HSE06 run on Cd2Hg2ZnS5 (cadmium mercury zinc sulfide) [No. 119], under biaxial strain of -0.5% in the (001) plane finished: lattice parameter along the a axis = 4.073 Å, cell parameter along the c axis = 29.41 Å, mass per unit volume = 5.799 g/cm³, average nearest-neighbor distance ⟨dNN⟩ = 2.495 Å, shortest S–neighbor distance in the first coordination shell = 2.384 Å, distance from S to its farthest first-shell neighbor = 2.554 Å
r2SCAN+D3(BJ) run on HfTiSe4 [P2/m], -2% biaxial strain in the (100) plane finished: lattice parameter along the a axis = 6.174 Å, b-axis length = 3.580 Å, cell parameter along the c axis = 6.200 Å, mass per unit volume = 6.570 g/cm³, average nearest-neighbor distance ⟨dNN⟩ = 2.570 Å, shortest Ti–neighbor distance in the first coordination shell = 2.557 Å
HSE06 run on Sr4CdHgAs4 (strontium cadmium mercury arsenide) [No. 8], under biaxial strain of -1% in the (001) plane finished: lattice parameter along the a axis = 16.79 Å, b-axis length = 4.418 Å, cell parameter along the c axis = 7.741 Å, mass per unit volume = 5.571 g/cm³, average nearest-neighbor distance ⟨dNN⟩ = 2.876 Å, shortest Cd–neighbor distance in the first coordination shell = 2.681 Å
r2SCAN run on Al4PAs2Sb [No. 111], uniaxial strain ε = -1.2% along [110] finished: lattice parameter along the a axis = 5.720 Å, cell parameter along the c axis = 5.779 Å, mass per unit volume = 3.606 g/cm³, average nearest-neighbor distance ⟨dNN⟩ = 2.448 Å, shortest Al–neighbor distance in the first coordination shell = 2.408 Å, distance from Al to its farthest first-shell neighbor = 2.596 Å